## tetragonal strontium calcium bismuth oxide Sr4CaBi2O2 in P4/mmm
DFT (LDA) results
remark: doubtful: it includes the strain energy of another functional's geometry
energy of mixing ΔE_mix (reference states: Sr5Bi2O2 and Ca5Bi2O2, both in space group P4/mmm): -13.24 meV atom⁻¹

## orthorhombic strontium calcium bismuth oxide SrCa4Bi2O2 in Pmm2
DFT-HSE06 results
remark: doubtful: it includes the strain energy of another functional's geometry
energy of mixing ΔE_mix (reference states: Sr5Bi2O2 and Ca5Bi2O2, both in space group P4/mmm): 9.033 meV atom⁻¹